Computed values

[GGA-PBEsol] InScZnO4 in R3m: lowest zone-center optical phonon frequency (negative if imaginary) = 79.77 cm-1, ε∞ (isotropic average) = 4.650, static refractive index n(0) averaged over directions = 2.156
[GGA-PBEsol] Hf2SnSiO8 in Cmm2: lowest zone-center optical phonon frequency (negative if imaginary) = 64.21 cm-1
[r²SCAN] Au2Ni3 in I4/mmm, at 3 GPa: lowest zone-center optical phonon frequency (negative if imaginary) = 89.08 cm-1
[r²SCAN] Hf4PtAg in P4/mmm: lowest zone-center optical phonon frequency (negative if imaginary) = 59.38 cm-1